Calculated properties

Calculations on C24H15F6O8NS8 (space group P-1) with HSE06+D3 yield a computed band gap of 0.8 eV.